crystal & symmetry & case & functional & computed max. energy gap near E_F [eV] & computed occupied-unoccupied gap [eV] \\
\hline
MgZn5SSe5 & Pm & - & N12-SX & 2.794 & 2.794 \\
selenium disulphide & P1, no. 1 & Te atom occupying a Se lattice site (site 1 of 2), 1/12 substitution & TM & 1.423 & 1.423 \\